First-principles data

Formula; Symmetry; Case; Functional; Remark; ΔE_sub [eV]
stannite Cu2HgSiTe4; I-42m; Ag substituting for Hg, 1 in 5; rev-vdW-DF2; doubtful: it includes the strain energy of another functional's geometry; 0.00
In3Se4; R-3m; Ir substituting for In (6-fold site), 1 in 12; rVV10; doubtful; 1.00
BeZn3S4; P-43m, cubic; gallium-on-zinc substitution (Ga_{Zn}), 1-in-12 replacement; r2SCAN meta-GGA; -; 2.06
Zr3Pd2Zn7; C2/m, monoclinic; yttrium-on-zirconium substitution (Y_{Zr}) (15-fold site), 1-in-9 replacement; r2SCAN+SOC; doubtful: it includes the strain energy of another functional's geometry; -0.05
ordered Mg0.5Cd0.5S0.5Se0.5; P3m1, trigonal; antimony-on-sulfur substitution (Sb_{S}) (site 3 of 3), 1-in-9 replacement; HSE06 hybrid DFT; -; 3.49
Sc4BiSb2; I-42d; Ge substituting for Sb, 1 in 8; r2SCAN meta-GGA; -; 0.30
Ga6P2As3Sb; Pm, monoclinic; lead-on-gallium substitution (Pb_{Ga}) (next to 1 As and 3 P), 1-in-12 replacement; PET-OMat-S (machine-learned potential); -; 1.47
AuSiAs; P1, triclinic; bismuth-on-silicon substitution (Bi_{Si}) (site 2 of 2), 1-in-12 replacement; SCAN; doubtful: it includes the strain energy of another functional's geometry; 1.56
RaAs3; C2/m; Cs substituting for Ra, 1 in 8; HSE06 hybrid DFT; doubtful: it includes the strain energy of another functional's geometry; 1.70
ordered Sc2As0.5Sb0.5Bi; P2/m, monoclinic; tellurium-on-antimony substitution (Te_{Sb}), 1-in-4 replacement; r2SCAN+SOC; doubtful: it includes the strain energy of another functional's geometry; -0.56
ordered In0.4Al0.6P0.2As0.8; P1, triclinic; tellurium-on-phosphorus substitution (Te_{P}), 1-in-4 replacement; r2SCAN meta-GGA; -; 1.41
tetragonal BaO2; I4/mmm; B substituting for O, 1 in 16; HSE06 hybrid DFT; doubtful: it includes the strain energy of another functional's geometry; 2.93
Nb5WC2N4; P3m1; B substituting for N (site 4 of 4), 1 in 16; r2SCAN meta-GGA; -; 3.60
Zr4GaN2S; P-6m2, hexagonal; bismuth-on-zirconium substitution (Bi_{Zr}) (site 2 of 2), 1-in-16 replacement; r2SCAN-L; doubtful: it includes the strain energy of another functional's geometry; 3.35
Mg2LaZn3; P6/mmm; Cu substituting for Mg, 1 in 12; optB88-vdW; doubtful: it includes the strain energy of another functional's geometry; -0.12
B20 PtAl; P2_13, cubic; cobalt-on-aluminum substitution (Co_{Al}), 1-in-16 replacement; r2SCAN meta-GGA; -; 2.47
Sc4Ru2NiGa; R-3m; Y substituting for Sc (next to 3 Ga, 1 Ni, 4 Ru and 6 Sc), 1 in 16; DFT (PBEsol); -; 0.67
CaMgTi2O6; R3, rhombohedral; copper-on-magnesium substitution (Cu_{Mg}), 1-in-4 replacement; r2SCAN meta-GGA; -; 5.28
WAl4; Cm, monoclinic; tin-on-aluminum substitution (Sn_{Al}) (site 2 of 7), 1-in-24 replacement; r2SCAN+SOC; doubtful: it includes the strain energy of another functional's geometry; 0.85
Hf3AlN2; P6_3/mmc, hexagonal; zinc-on-aluminum substitution (Zn_{Al}), 1-in-8 replacement; DFT (PBEsol); -; 0.85
IrCoGe4; P4/mmm; Pt substituting for Ir, 1 in 4; r2SCAN+SOC; doubtful: it includes the strain energy of another functional's geometry; -0.39
GaAl5N5P; R3, rhombohedral; boron-on-aluminum substitution (B_{Al}) (site 1 of 3), 1-in-10 replacement; MACE-MPA-0+D3(BJ) (machine-learned potential); -; 1.97
ordered Cd0.875Zn0.125Se0.625Te0.375; P3m1, trigonal; bromine-on-selenium substitution (Br_{Se}) (site 3 of 5), 1-in-15 replacement; PET-OMat-S (machine-learned potential); -; 0.12
SrAgO2; C2/m, monoclinic; platinum-on-silver substitution (Pt_{Ag}) (10-fold site), 1-in-6 replacement; DFT (PBEsol); -; -0.62
monoclinic LaVO4; -; indium-on-vanadium substitution (In_{V}), 1-in-4 replacement; r2SCAN meta-GGA; -; 8.90
Ti2InN MAX phase; -; cadmium-on-indium substitution (Cd_{In}), 1-in-8 replacement; DFT-LDA; doubtful: it includes the strain energy of another functional's geometry; 0.21
Ti6Al2N; P-3m1, trigonal; gallium-on-aluminum substitution (Ga_{Al}), 1-in-6 replacement; optB88-vdW; doubtful: it includes the strain energy of another functional's geometry; -0.16
WAs2; C2/m; Bi substituting for As (8-fold site), 1 in 24; r2SCAN-L; doubtful: it includes the strain energy of another functional's geometry; 1.57
Ta4Al2CN; P-3m1, trigonal; oxygen-on-nitrogen substitution (O_{N}), 1-in-4 replacement; HSE06 hybrid DFT; doubtful; -0.26
Sc2CrSbO8; Cmmm, orthorhombic; calcium-on-scandium substitution (Ca_{Sc}), 1-in-8 replacement; DFT (PBEsol); -; 3.68
2H-ScCuO2; P6_3/mmc, hexagonal; strontium-on-scandium substitution (Sr_{Sc}), 1-in-8 replacement; SevenNet-l3i5 (machine-learned potential); -; 3.04
triclinic CuWO4; -; iridium-on-tungsten substitution (Ir_{W}), 1-in-4 replacement; BEEF-vdW; "not the ground state; doubtful: it includes the strain energy of another functional's geometry"; 6.63